First-principles data

crystal; symmetry; case; experiment; theory; remark; result
La3Pt3Ge; P-1; Zn substituting for Ge, 1 in 4; -; MS0; -; density of states within about 0.4 eV of the Fermi level 0.681 states/eV per atom
Pt3Al; Pm-3m; Pb substituting for Al, 1 in 8; -; r2SCAN meta-GGA; -; density of states within about 0.4 eV of the Fermi level 0.563 states/eV per atom
Ca2GeSiN4; I-4; B substituting for Si, 1 in 4; -; SOGGA; doubtful: it includes the strain energy of another functional's geometry; substitution energy 3.42 eV
Co1 V15; Cmmm; neutral vanadium vacancy defect (site 2 of 7), 32 atoms per supercell; -; HISS; -; density of states within about 0.4 eV of the Fermi level 1.018 states/eV per atom
TiVN; P21/c; -; -; r2SCAN meta-GGA; -; shortest distance between two atoms 1.995 Å
Nb14 Pt1 Sn1; Cmmm; -; -; PET-OMAD-S (machine-learned potential); -; bulk modulus 160 GPa
In3GaPSb3; R3m; neutral Sb vacancy (next to 4 In), 32-atom cell, from the pure elements; -; PET-MAD-S 1.6 (machine-learned potential); -; formation energy 2.34 eV
Ag2 In2 Se6 Si1; Cc; neutral selenium vacancy defect (site 4 of 6), 44 atoms per supercell; undoped Ag2 In2 Se6 Si1 (Cc): optical gap = 1.72 eV (single crystal, 200 K); DD-r2SCANH; -; "calculated widest gap near the Fermi level 1.976 eV; calculated gap between filled and empty levels 1.976 eV"